Computed values

r2SCAN-D4//ωB97X-D3(BJ) predicts that the gas-phase dissociative electron attachment e⁻ + GeMe3(dmp) → GeMe3⁻ + dmp (dmp: 3-dimethylaminopropyl) (remark: not checked against measurements) has a thermochemical threshold E_th(0 K) of 1.90 eV.